Computed values

AlBaCaF$_7$ (1 1 1) surface in P2/c | r2SCAN | surface formation energy 0.47 J m⁻²
As$_2$Mg$_2$Sr (0001) surface in P$\bar{3}$m1 | r2SCAN+rVV10 | surface formation energy 0.82 J m⁻²